DFT results

| Formula | Symmetry | Method | Result |
|---|---|---|---|
| KMo2O2(PO4)(P2O7) | C2/c | r2SCAN+U | electrons per atom (filled shells, O 2p) 4.9; band centre from the valence band top (filled shells, O 2p) -3.93 eV |
| C24H30N8O6S2 | #2 | r2SCAN+rVV10 | electrons per atom (filled shells, C 2p) 2.8; band centre from the valence band top (filled shells, C 2p) -5.02 eV; electrons per atom (filled shells, H 1s) 0.6; band centre from the valence band top (filled shells, H 1s) -6.80 eV; electrons per atom (filled shells, O 2p) 4.9; band centre from the valence band top (filled shells, O 2p) -3.95 eV |
| GaHfSbO6 | P42nm | r²SCAN | electrons per atom (filled shells, Ga 4s) 0.5; band centre from the valence band top (filled shells, Ga 4s) -6.14 eV; electrons per atom (filled shells, Ga 4p) 0.7; band centre from the valence band top (filled shells, Ga 4p) -4.04 eV; electrons per atom (filled shells, Hf 5d) 1.6; band centre from the valence band top (filled shells, Hf 5d) -3.53 eV |
| Cu3 Li1 Se4 Ti1 | #215 | r²SCAN | electrons per atom (filled shells, Cu 3d) 9.7; band centre from the valence band top (filled shells, Cu 3d) -2.05 eV; electrons per atom (filled shells, Ti 3d) 2.9; band centre from the valence band top (filled shells, Ti 3d) -2.62 eV; electrons per atom (filled shells, Se 4p) 4.8; band centre from the valence band top (filled shells, Se 4p) -3.43 eV |
| In5 Pd6 Sn1 | #65 | r²SCAN | electrons per atom (filled shells, Pd 4d) 9.4; band centre from the Fermi level (filled shells, Pd 4d) -3.35 eV; electrons per atom (filled shells, In 5s) 1.0; band centre from the Fermi level (filled shells, In 5s) -6.64 eV; electrons per atom (filled shells, In 5p) 2.1; band centre from the Fermi level (filled shells, In 5p) -3.95 eV |
| Cl3 Ga1 Li1 | #62 | r²SCAN | electrons per atom (filled shells, Ga 4s) 1.0; band centre from the valence band top (filled shells, Ga 4s) -6.00 eV; electrons per atom (filled shells, Ga 4p) 1.6; electrons per atom (filled shells, Cl 3p) 5.5; band centre from the valence band top (filled shells, Cl 3p) -2.21 eV |
| Al1 Pd4 Sb1 | #62 | r²SCAN | electrons per atom (filled shells, Sb 5p) 3.2; band centre from the Fermi level (filled shells, Sb 5p) -4.38 eV |
| Sr2Bi3 | Immm | r2SCAN+rVV10 | electrons per atom (filled shells, Bi 6s) 1.9; band centre from the Fermi level (filled shells, Bi 6s) -10.60 eV; electrons per atom (filled shells, Bi 6p) 3.9; band centre from the Fermi level (filled shells, Bi 6p) -2.10 eV |
| Th6IrCl15 | Im-3m | r2SCAN+rVV10 | electrons per atom (filled shells, Cl 3p) 5.3; band centre from the valence band top (filled shells, Cl 3p) -5.15 eV |
| Bi1 Cu1 In1 | #216 | r²SCAN | electrons per atom (filled shells, Cu 3d) 9.7; band centre from the Fermi level (filled shells, Cu 3d) -3.38 eV; electrons per atom (filled shells, In 5s) 1.4; band centre from the Fermi level (filled shells, In 5s) -5.21 eV; electrons per atom (filled shells, In 5p) 1.9; electrons per atom (filled shells, Bi 6s) 1.8 |
| O6 Pt2 Rb3 | #148 | r²SCAN | electrons per atom (filled shells, Rb 4p) 6.0; band centre from the Fermi level (filled shells, Rb 4p) -10.44 eV; electrons per atom (filled shells, Pt 5d) 7.5; band centre from the Fermi level (filled shells, Pt 5d) -4.09 eV; electrons per atom (filled shells, O 2p) 4.9; band centre from the Fermi level (filled shells, O 2p) -3.20 eV |
| Al3 I1 Te3 | #62 | r2SCAN+rVV10 | electrons per atom (filled shells, Al 3p) 1.9; electrons per atom (filled shells, Te 5s) 1.7; band centre from the valence band top (filled shells, Te 5s) -10.81 eV; electrons per atom (filled shells, Te 5p) 4.3; band centre from the valence band top (filled shells, Te 5p) -2.39 eV; electrons per atom (filled shells, I 5p) 5.3 |
| Cr1 Ir12 Mn3 | #123 | r²SCAN | electrons per atom (filled shells, Cr 3d) 5.0; band centre from the Fermi level (filled shells, Cr 3d) -2.57 eV; electrons per atom (filled shells, Mn 3d) 5.6; band centre from the Fermi level (filled shells, Mn 3d) -2.90 eV; electrons per atom (filled shells, Ir 5d) 7.9; band centre from the Fermi level (filled shells, Ir 5d) -3.59 eV |
| Cu2 Ni2 Ti1 | #71 | r²SCAN | electrons per atom (filled shells, Ti 3d) 2.9; band centre from the Fermi level (filled shells, Ti 3d) -2.50 eV; electrons per atom (filled shells, Ni 3d) 8.9; band centre from the Fermi level (filled shells, Ni 3d) -2.04 eV; electrons per atom (filled shells, Cu 3d) 9.8; band centre from the Fermi level (filled shells, Cu 3d) -2.93 eV |
| Mn3Cr2Ge3O12 | Ia-3d | r2SCAN+U | electrons per atom (filled shells, Mn 3d) 5.2; band centre from the valence band top (filled shells, Mn 3d) -2.58 eV; electrons per atom (filled shells, Cr 3d) 4.0; band centre from the valence band top (filled shells, Cr 3d) -2.49 eV; electrons per atom (filled shells, Ge 4s) 0.5; band centre from the valence band top (filled shells, Ge 4s) -8.34 eV |
| Sc2Fe9Al8 | R-3m | r²SCAN | electrons per atom (filled shells, Sc 3d) 1.9; band centre from the Fermi level (filled shells, Sc 3d) -1.83 eV; electrons per atom (filled shells, Fe 3d) 6.8; band centre from the Fermi level (filled shells, Fe 3d) -2.33 eV; electrons per atom (filled shells, Al 3p) 2.4; band centre from the Fermi level (filled shells, Al 3p) -3.36 eV |
| Ag1 F6 In1 Rb2 | #225 | r²SCAN | electrons per atom (filled shells, Rb 4p) 6.0; band centre from the valence band top (filled shells, Rb 4p) -9.85 eV; electrons per atom (filled shells, Ag 4d) 9.9; band centre from the valence band top (filled shells, Ag 4d) -0.87 eV; electrons per atom (filled shells, In 5s) 0.4; band centre from the valence band top (filled shells, In 5s) -6.65 eV |
| F2 K9 O32 Si12 Sm3 | #2 | r²SCAN | electrons per atom (filled shells, O 2p) 5.2; band centre from the valence band top (filled shells, O 2p) -2.37 eV; electrons per atom (filled shells, F 2p) 5.9; band centre from the valence band top (filled shells, F 2p) -0.80 eV |
| RbHgRhCl6 | P312 | r2SCAN+rVV10 | electrons per atom (filled shells, Rb 4p) 6.0; band centre from the valence band top (filled shells, Rb 4p) -9.39 eV; electrons per atom (filled shells, Hg 5d) 10; band centre from the valence band top (filled shells, Hg 5d) -5.47 eV; electrons per atom (filled shells, Rh 4d) 7.6; band centre from the valence band top (filled shells, Rh 4d) -2.00 eV |
| Ba1 Ge1 Ni1 | #62 | r²SCAN | electrons per atom (filled shells, Ba 5p) 6.0; band centre from the Fermi level (filled shells, Ba 5p) -13.89 eV; electrons per atom (filled shells, Ni 3d) 8.9; band centre from the Fermi level (filled shells, Ni 3d) -1.84 eV; electrons per atom (filled shells, Ge 4s) 1.6; band centre from the Fermi level (filled shells, Ge 4s) -8.48 eV |
| At1 Cl5 V2 | #6 | r2SCAN+U+rVV10 | electrons per atom (filled shells, V 3d) 3.5; band centre from the valence band top (filled shells, V 3d) -2.11 eV; electrons per atom (filled shells, At 6p) 5.1; band centre from the valence band top (filled shells, At 6p) -1.12 eV; electrons per atom (filled shells, Cl 3p) 5.4; band centre from the valence band top (filled shells, Cl 3p) -3.01 eV |
| La3Mg2Co | Cmmm | r²SCAN | electrons per atom (filled shells, La 5d) 2.5; band centre from the Fermi level (filled shells, La 5d) -1.48 eV; electrons per atom (filled shells, La 4f) 0.2; band centre from the Fermi level (filled shells, La 4f) -1.15 eV; electrons per atom (filled shells, Co 3d) 7.9; band centre from the Fermi level (filled shells, Co 3d) -1.70 eV |
| tetragonal calcium titanate | #140 | r²SCAN | electrons per atom (filled shells, Ti 3d) 2.0; band centre from the valence band top (filled shells, Ti 3d) -3.23 eV; electrons per atom (filled shells, O 2p) 5.1; band centre from the valence band top (filled shells, O 2p) -2.14 eV |
| Ir4 La2 Mg1 Sb3 | #115 | r²SCAN | electrons per atom (filled shells, Sb 5s) 1.5; band centre from the Fermi level (filled shells, Sb 5s) -10.68 eV; electrons per atom (filled shells, Sb 5p) 3.4; band centre from the Fermi level (filled shells, Sb 5p) -4.43 eV |